Computed values

a-SiO2 (4.1 OH/nm²), reaction Ru(tmm)(CO)3 → Ru(tmm)(CO)2* + CO (Ru(tmm)(CO)3 = tricarbonyl(trimethylenemethane)ruthenium) at a full inhibitor layer of butyltrihydroxysilane (bound by Si(nBu)(OH)3 + H* → SiC4H11O2* + H2O; 2.8 per nm²), less one molecule per cell,, 1.45 nm² surface unit cell | HSE06-D3(BJ)//r²SCAN+rVV10 (remark: not checked against measurements; one patch of a glass that a learned potential made; the slab has a lower form) | ΔETS (vs. separated reactants) 1.16 eV | surface reaction barrier starting from the adsorbed state 1.82 eV | transition-state destabilization by the inhibitor (positive if raised), inhibited minus uninhibited surface at their respective best sites 0.21 eV | reaction energy with the products still adsorbed, referenced to the separated reactants 1.05 eV | energy of the separated products relative to the separated reactants 1.21 eV